First-principles data

Formula  Symmetry  System  Functional  Remark  Result
PbCu2Ge2O7  Cmcm, no. 63  -  r²SCAN+U  -  calculated density 5.62 g cm⁻³; energy above the convex hull of competing phases 10 meV per atom
Hf3Ti2PbB8  P-6m2, no. 187  -  r²SCAN  -  calculated density 9.92 g cm⁻³; energy above the convex hull of competing phases 47 meV per atom; E_coh 6.69 eV per atom; DOS at the Fermi level 0.14 per eV per atom
(001)-oriented ordered OsGa2.5Al0.5 surface  Cmm2, no. 35  -  r²SCAN  may be polar  surface energy per unit area 1.63 J/m^2
TlBO2  R-3  -  r²SCAN  -  ε_elec from r2SCAN 3.87
BiAsO3  Pna2_1, no. 33  -  r²SCAN+D4  without LO-TO splitting  maximum zone-center phonon frequency (no LO-TO splitting) 739 cm-1
TiCuAl2  P4/mmm  -  r²SCAN  -  volume 14.4 A^3/atom
Y2NiS  Cmcm  -  r²SCAN  -  E_form -1.32 eV per atom
Si3Te5S  P2_1/c, no. 14  -  r²SCAN  -  theoretical energy band gap 1.35 eV
Sr2PbSnO6  P2_1/c, no. 14  -  HSE  -  theoretical energy band gap 2.38 eV
Ta2Pt2InGa  P-4m2, no. 115  -  r²SCAN  -  K0 184 GPa
(010)-oriented RbBiF4 surface  Ama2, no. 40  -  r²SCAN  -  IP 6.70 eV
defect chalcopyrite ZnGa2Se4  I-4  -  Meep, on r²SCAN+rVV10 with the gap of HSE06  -  wire grid polarizer contrast ratio at 248 nm 32.9 dB; pass-axis transmittance of the wire grid at 248 nm 35 %
As2TeS2  C2, no. 5  -  r²SCAN+rVV10  -  theoretical Eg^dir 1.26 eV
TiNb3  R-3m, no. 166  -  r²SCAN  the magnetic order is undecided  net spin moment 0.00 μB/atom
InSiPS  Pmn2_1, no. 31  -  HSE  -  HSE06 minimum same-k energy spacing from the lowest conduction band to the next near the conduction band minimum (up to 5 eV) 0.22 eV; limited density-of-states mass md for electrons with the HSE06 hybrid functional 0.71 m_e
LiGa2  P63/mmc  (10-13) surface  r²SCAN  -  vacuum work function 3.81 eV
CuCdPt2O6  Cmmm, no. 65  -  r²SCAN+U  -  calculated density 9.61 g cm⁻³; energy above the convex hull of competing phases -23 meV per atom
(312)-oriented LaZn10Al surface  I4_1/amd, no. 141  -  r²SCAN  -  surface energy per unit area 1.09 J/m^2
BaZrSi3O9  P-6c2  temperature: 300  r²SCAN  -  maximum directional lattice thermal conductivity at 300 K from the Boltzmann transport equation with r2SCAN 3.41 W/(m·K); lattice contribution to the thermal conductivity at 300 K (directional average, single isotope per element, r2SCAN + BTE) 2.64 W/(m·K); four-phonon contribution to the total scattering rate of heat-carrying phonons at 300 K (BTE, r2SCAN) 9.0 %; Λ50 at 300 K (phonon BTE, r2SCAN) 21.7 nm; r2SCAN-BTE κl ∥ a at 300 K 2.19 W/(m·K); r2SCAN lattice thermal conductivity κL in the b direction at 300 K from the phonon Boltzmann equation 2.19 W/(m·K)
CuTeSe  P3m1, no. 156  -  r²SCAN, from the Fermi surface  -  average plasma frequency ωp 7.26 eV
Gd2Y2O4TeF2  P2_1/c, no. 14  -  HSE  -  theoretical energy band gap 2.04 eV
LiLuSiO4  Pnma, no. 62  -  r²SCANh  -  net spin moment 0.00 μB/atom
MgGa2GeN4  Pmn21  -  HSE  -  theoretical Eg^dir 3.64 eV; theoretical band gap with SOC 3.64 eV; calculated density 5.27 g cm⁻³; energy above the convex hull of competing phases 3 meV per atom
(11-28)-oriented MgPo surface  P6_3/mmc, no. 194  -  r²SCAN+rVV10  -  surface energy per unit area 0.45 J/m^2